DFT results

Within SevenNet-l3i5 (machine-learned potential), CaO5Sn2 [C2/c, No. 15] (remark: without LO-TO splitting) is found to have a top zone-centre optical mode of 735 cm^-1. Al2SiO5 [Pnnm] was studied in mBEEF, where its median optical transition energy equals 14.17 eV. AuF6Ru [R-3m, No. 166] was studied in HISS, where its magnetic moment per atom equals 0.4 μB per atom. Within DD-r2SCANH, C10H16N2O3Te4 [C2/c] is found to have a computed bandgap of 3.4 eV.